formula; space group; case; theory; remark; result
Pca2₁ HfO2; -; at zero stress; r2SCAN+rVV10; not checked against measurements; "K_VRH 230 GPa; modulus of rigidity (Hill average) 122 GPa"
a-In-Ga-O (In:Ga = 1:5) containing an O_i defect; -; at a site where it rests at charge 0 as a peroxide ion, with O bonded to Ga at 1.94 Å, Ga at 1.95 Å, and O bonded to Ga at 1.94 Å; r2SCAN; "a learned potential made the glass; not checked against measurements, and a related check on crystals missed; a single hole may be bound too weakly; one site in one model"; "acceptor level (−1/0) below E_c 0.69 eV; acceptor level (−1/0) above E_v 0.99 eV"
Ru (0001), bare; -; "reaction [C4H10O3P]H* + MoCl5 → [C4H10O3P]MoCl4* + HCl at a full inhibitor layer of butylphosphonic acid (bound by BuPO3H2 → PC4H10O3* + ½ H2; 5.7 per nm²), in-plane cell area 1.57 nm²"; r2SCAN+rVV10; "not checked against measurements; from a constrained structure, not a true saddle; the reference layer relaxed to a lower form"; ΔE_TS (vs. separated reactants) 2.40 eV
dissociation of gaseous CH3CF=CH2 into CH3CFCH and H; -; parent molecule: 2-fluoropropene; B2GP-PLYP-D3(BJ)//ωB97X-D3(BJ); not checked against measurements; bond dissociation energy (BDE) at 0 K 4.85 eV
CHC(a) → CH(a) + C(a) on the iridium (211) surface; -; -; r2SCAN+rVV10//rev-vdW-DF2; not checked against measurements; reaction energy for separately adsorbed reactants and products 0.16 eV
dipolar dissociation (DD) channel e⁻ + CaCl2 → Cl⁻ + [CaCl]⁺ + e⁻ (gas phase); -; -; r2SCAN-D4//ωB97X-D3(BJ); not checked against measurements; thermochemical threshold at 0 K 7.28 eV
bare (110)-oriented molybdenum surface; -; "C atom (in C6H5CoO; bonded to H, 2 C and Co; one of 5 alike) of the adsorbed product of the step CoCp(CO)2 → Co(C5H5)(CO)* + CO*, coverage 0.89 × 10¹⁴ cm⁻²"; PBEsol ΔSCF on r2SCAN+rVV10 geometries; "not checked against measurements; the product may have lower forms"; core-level C 1s binding-energy shift (relative to C bonded to H, 2 C and Co in gaseous CoCp(CO)2, after adding the adsorbate-free surface's work function) -1.43 eV
α-cristobalite SiO2 (101) with silanol number α_OH = 4.9 nm⁻² (single silanols); -; "O atom (in CH4AlO; bonded to H and Al; accepting an H bond from O) of the adsorbed product of the step O-AlMe2* + H2O → O-AlMe(OH)* + CH4 (earlier: AlMe3 monomer binds at O-H and loses Me as CH4), coverage 0.61 × 10¹⁴ cm⁻²"; r2SCAN ΔSCF on r2SCAN+rVV10 geometries; "not checked against measurements; the product may have lower forms"; "O 1s core-level shift with respect to O bound to 2 H atoms in gaseous H2O -2.18 eV; O 1s XPS shift due to initial-state effects, relative to O with 2 bonded H neighbors in H2O vapor -0.22 eV; final-state contribution to the O 1s core-level shift relative to O bonded to 2 H in gas-phase H2O -1.96 eV"
tetragonal SnO; -; substitutional Mg on the Sn site; DD-RSH-CAM; this method missed its lab check; only stable charge state q 0.00 e
tetragonal (P42/nmc) Hf0.5Zr0.5O2 with Gd on 12.5% of the cation sites and compensating vacancies on 3.12% of the O sites; -; clamped to the polar phase's (111) plane at +2% biaxial strain, in its own lowest orientation, one quasi-random Hf14Zr14Gd4O62 cell; r2SCAN+rVV10; "not checked against measurements; the tetragonal cell is distorted, and is tetragonal only on average"; ⟨ε_∞⟩ 4.78
gas-phase reaction Ir(Me-amd)(CO)2 + NH3 → Ir(NH2)(CO)2 + HMe-amd; -; Me-amd: N,N'-dimethylacetamidinato; PBE0-D3(BJ); not checked against measurements; "enthalpy change of the reaction at 298 K 117.1 kJ mol⁻¹; entropy of reaction, ΔS_rxn (T = 298 K, P = 1 bar) 26 J/(mol K)"
Al6Re; Cmcm; jump of one host Al atom into a neighboring Al vacancy, 2.51 Å jump with fractional vector 0, -0.26, -0.2, from the 8f Al site to an equivalent one; RPBE; not checked against measurements; activation barrier for the jump 0.54 eV
gas-phase dissociative ionization e⁻ + TeH(tBu) → Te(tBu)⁺ + H + 2 e⁻; -; -; r2SCAN-D4//ωB97X-D3(BJ); not checked against measurements; thermochemical threshold at 0 K 10.56 eV
gas-phase dissociative ionization e⁻ + AlCl(OiPr) → AlCl + OiPr⁺ (rearranged) + 2 e⁻; -; -; B2GP-PLYP-D3(BJ)//ωB97X-D3(BJ); not checked against measurements; thermochemical threshold at 0 K 8.55 eV
solid Ga2(C2H7N2)2H4 (C2H7N2 has SMILES CN(C)[NH-]); -; molecular crystal, space group Cc, 2 formula units per primitive cell; rev-vdW-DF2; "this method missed its lab check on differences between like compounds; melting and decomposition are ignored; this method overstates metal-organics' vapor pressures, on average over tenfold; this functional's sublimation energies depend on the pseudopotentials"; "log10 of the 25 °C saturation vapor pressure in Pa -0.1; log10 of the 75 °C saturation vapor pressure in Pa 2.2; log10 of the 125 °C saturation vapor pressure in Pa 3.9; equilibrium sublimation temperature at p = 1 Torr 346 K"
ZrO2 + 3.12 at.% Mg (cation basis), orthorhombic Pbca, antipolar, with 1.56% of O sites empty to balance the dopant charge; -; epitaxially strained to the (111) plane of the polar phase at -3% biaxial strain, in its own lowest-energy orientation, single Zr31MgO63 SQS; r2SCAN; not checked against measurements; calculated band gap (counting any defect levels) 4.21 eV